| Crystal | System | Functional | Remark | Result |
|---|---|---|---|---|
| the reaction RhO(EtCp)* → RhO* + (EtCp)* on Rh(100) | - | harmonic transition-state theory on optB88-vdW//rev-vdW-DF2 | the same calculation in rev-vdW-DF2 missed its lab check on barriers; a bond is so stretched that an adsorbate may be little more than its pieces; further bonds break past the saddle | decadic logarithm of the forward rate coefficient in s⁻¹ at 200 °C 6.8; decadic logarithm of the forward rate coefficient in s⁻¹ at 300 °C 7.7; decadic logarithm of the forward rate coefficient in s⁻¹ at 400 °C 8.4 |
| the reaction CH3CH2I* → CH2CH2I* + H* on Ir(111) precovered with 7.8 CO per nm² | 1.03 nm² cell | harmonic transition-state theory on optB88-vdW//rev-vdW-DF2 | the same calculation in rev-vdW-DF2 missed its lab check on clean surfaces' barriers; the layer rearranges into a higher form than its reference, and a lower one may exist; the barrier may be too high, as the path starts above the reactants' lowest state | decadic logarithm of the forward rate coefficient in s⁻¹ at 200 °C -6.5; decadic logarithm of the forward rate coefficient in s⁻¹ at 300 °C -3.3; decadic logarithm of the forward rate coefficient in s⁻¹ at 400 °C -1.1; log10 of the reverse reaction rate per site in s⁻¹ at unit coverages and 300 °C 3.7 |